Simulation summary

Task: estimate the HSE result for Gd₈Ga₇BO₂₄ (P1̄, triclinic).
Answer: calculated band gap 5.16 eV

Task: estimate the r²SCAN result for CsMn4S8 (R-3m).
Answer: volume 26.6 Å³ per atom

Q: What does HSE06, as a correction to r²SCAN+rVV10 give for a (112̄0)-oriented surface of LiBiSn₃Te₅ (R3m, rhombohedral) (remark: a learned potential puts a cut that couldn't be used 0.16 J/m² lower)?
A: The ionisation energy by HSE06 is 4.42 eV and the electron affinity by HSE06 at the most stable face is 3.97 eV.

Q: What does r²SCAN give for a (101̄0)-oriented surface of Sc₄InN₃ (P6₃/mmc, hexagonal) (remark: on (10−10), with the saddle 0.18 eV below the gas)?
A: The barrier to splitting gaseous H2 in r2SCAN is 0 eV.

Task: estimate the a calculation of effective masses (r²SCAN on HSE06's structure, without spin-orbit coupling) result for BaZnBe₂O₄ (P6̄2c, hexagonal).
Answer: holes' distance to the next band at their edge 0.00 eV

Q: What does HSE give for ZnMnCr₄S₈ (F4̄3m, cubic)?
A: The calculated band gap is 1.85 eV.

Q: What does LDA give for a (213̄0)-oriented surface of CaGa₅ (P6/mmm, hexagonal)?
A: The surface energy is 0.60 J/m².

Task: estimate the r²SCAN result for Y₃Ni₃Zn (Cmcm, orthorhombic).
Answer: energy of formation -0.41 eV per atom

Task: estimate the r²SCAN result for Nb₇Ru₆B₈ (P6/m, hexagonal).
Answer: shear modulus 170 GPa and Young's modulus 426 GPa

Q: What does r²SCAN give for LaRh₂B₂ (Fddd, orthorhombic)?
A: The bulk modulus is 171 GPa.

Q: What does G0W0 from r²SCAN (with r²SCAN's spin-orbit coupling added) give for PdSO₃ (P2₁/m, monoclinic)?
A: The calculated least direct gap by G0W0 with spin-orbit coupling is 3.09 eV and the calculated excess of the least direct gap over the band gap by G0W0 with spin-orbit coupling is 0.22 eV.

Task: estimate the HSE result for Cd₆MnO₈ (Fm3̄m, cubic).
Answer: calculated least direct gap 1.70 eV